Computed values

With DFT-r2SCAN, we obtain for the (001) face of calcium metavanadate (CaV$_2$O$_6$) (Pnma) an adsorption energy of H by the try's functional of -0.49 eV.